Computed values

crystal & symmetry & case & experiment & method & result \\
\hline
monoclinic BiTe$_2$ & C2/m & - & - & r2SCAN+D4 & mass per unit volume 7.22 g/cm³; energy above the lowest-energy combination of other phases 62 meV atom⁻¹; D(E$_F$) 0.05 per eV per atom \\
trigonal C$_3$Hf$_3$N$_3$Sc$_2$Zr & P3m1 & - & - & r²SCAN & mass per unit volume 9.09 g/cm³; E$_{coh}$ per atom 7.45 eV per atom; D(E$_F$) 0.13 per eV per atom \\
EuGe2-type barium disilicide & - & - & density 4.26 g/cm³ (high-pressure form, EuGe2 type) & r²SCAN & mass per unit volume 4.20 g/cm³; energy above the lowest-energy combination of other phases 32 meV atom⁻¹; E$_{coh}$ per atom 4.21 eV per atom; D(E$_F$) 0.27 per eV per atom \\
orthorhombic GaO$_8$Ti$_3$ & Immm & - & - & r²SCAN & mass per unit volume 4.54 g/cm³; energy above the lowest-energy combination of other phases 120 meV atom⁻¹; E$_{coh}$ per atom 6.11 eV per atom; D(E$_F$) 0.19 per eV per atom \\
rock-salt ZrN & Fm-3m & - & density 7.3 g/cm³ (B1, X-ray), cohesive energy 7.25 eV per atom (NaCl type) & r²SCAN & mass per unit volume 7.25 g/cm³; energy above the lowest-energy combination of other phases 16 meV atom⁻¹; E$_{coh}$ per atom 7.18 eV per atom; D(E$_F$) 0.32 per eV per atom \\
orthorhombic cesium uranate & Pnma & - & Cs2UO4 (I4/mmm): density 6.59 g/cm³ (ceramic, 298 K, theoretical density from X-ray lattice parameters, spark plasma sintered sample, powder XRD) & r2SCAN+rVV10 & mass per unit volume 6.21 g/cm³; energy above the lowest-energy combination of other phases 179 meV atom⁻¹; E$_{coh}$ per atom 5.42 eV per atom \\
tetragonal BaMn$_4$O$_8$ & I4/m & - & BaMn4O8 (hollandite): density 4.9 g/cm³ & r²SCAN & mass per unit volume 5.68 g/cm³; energy above the lowest-energy combination of other phases 61 meV atom⁻¹; E$_{coh}$ per atom 5.13 eV per atom; D(E$_F$) 0.20 per eV per atom \\
trigonal CuLuSSe & P3m1 & - & - & PBEsol & mass per unit volume 7.15 g/cm³; energy above the lowest-energy combination of other phases 10 meV atom⁻¹ \\
orthorhombic AgK$_3$Se & Pnma & - & - & r2SCAN+rVV10 & mass per unit volume 2.41 g/cm³; energy above the lowest-energy combination of other phases 190 meV atom⁻¹; E$_{coh}$ per atom 2.31 eV per atom \\
tetragonal AlBCuN$_4$P & I$\bar{4}$ & - & - & r²SCAN & mass per unit volume 4.56 g/cm³; energy above the lowest-energy combination of other phases 135 meV atom⁻¹; E$_{coh}$ per atom 5.30 eV per atom \\
orthorhombic GePb$_2$Y & Cmcm & - & - & LDA & mass per unit volume 9.54 g/cm³; energy above the lowest-energy combination of other phases 60 meV atom⁻¹; D(E$_F$) 0.48 per eV per atom \\
trigonal Ca$_3$O$_{13}$Sr$_2$V$_3$ & P$\bar{3}$ & - & - & r2SCAN+U & mass per unit volume 3.69 g/cm³; energy above the lowest-energy combination of other phases 12 meV atom⁻¹ \\
CaMg2AlN3 & P63mc & - & - & r2SCAN+rVV10 & mass per unit volume 3.01 g/cm³; energy above the lowest-energy combination of other phases 107 meV atom⁻¹; E$_{coh}$ per atom 4.54 eV per atom \\
tetragonal BaCo$_4$Ge$_2$Mn$_2$ & P4/mmm & - & - & r²SCAN & mass per unit volume 6.93 g/cm³; energy above the lowest-energy combination of other phases 162 meV atom⁻¹; E$_{coh}$ per atom 4.07 eV per atom; D(E$_F$) 0.51 per eV per atom \\
tetragonal In$_3$Mn$_4$Pd$_9$ & I4/mmm & - & - & r²SCAN & mass per unit volume 10.00 g/cm³; energy above the lowest-energy combination of other phases 45 meV atom⁻¹; E$_{coh}$ per atom 4.08 eV per atom; D(E$_F$) 0.31 per eV per atom \\
RhCuGa2 & P21 & - & - & r2SCAN+rVV10 & mass per unit volume 9.36 g/cm³; energy above the lowest-energy combination of other phases 39 meV atom⁻¹; E$_{coh}$ per atom 4.45 eV per atom; D(E$_F$) 0.26 per eV per atom \\
Cu5PdSe4 & P-4 & - & - & r²SCAN & mass per unit volume 6.99 g/cm³; energy above the lowest-energy combination of other phases 11 meV atom⁻¹; E$_{coh}$ per atom 3.58 eV per atom; D(E$_F$) 0.70 per eV per atom \\
orthorhombic GeHf & Pnma & - & - & r²SCAN & mass per unit volume 11.49 g/cm³; energy above the lowest-energy combination of other phases 2 meV atom⁻¹; E$_{coh}$ per atom 5.81 eV per atom; D(E$_F$) 0.17 per eV per atom \\
triclinic Co$_{16}$MoO$_{37}$Te$_7$ & P1 & - & - & r2SCAN+U+rVV10 & mass per unit volume 5.64 g/cm³; energy above the lowest-energy combination of other phases 26 meV atom⁻¹ \\
fcc Hg & Fm-3m & no spin & Hg (solid, R-3m): density 14.2 g/cm³ (solid, below melting point), cohesive energy 65 kJ/mol, or 0.674 eV per atom & r²SCAN & mass per unit volume 12.07 g/cm³; E$_{coh}$ per atom 0.44 eV per atom; D(E$_F$) 0.308 per eV per atom \\
rhombohedral CuNa$_3$Nb$_2$O$_{12}$Sb$_2$ & R$\bar{3}$ & - & - & r²SCAN & mass per unit volume 5.00 g/cm³; energy above the lowest-energy combination of other phases 44 meV atom⁻¹; E$_{coh}$ per atom 5.04 eV per atom \\
cubic Dy$_6$Ni$_{17}$Si$_6$ & Fm$\bar{3}$m & - & - & r²SCAN & mass per unit volume 8.93 g/cm³; energy above the lowest-energy combination of other phases 69 meV atom⁻¹; D(E$_F$) 0.76 per eV per atom \\
monoclinic MgN$_2$W & P2$_1$/m & - & - & HSE06 & mass per unit volume 9.91 g/cm³; energy above the lowest-energy combination of other phases 268 meV atom⁻¹ \\
Co2Mn4O11 & P-1 & - & - & r2SCAN+U & mass per unit volume 5.52 g/cm³; energy above the lowest-energy combination of other phases 42 meV atom⁻¹ \\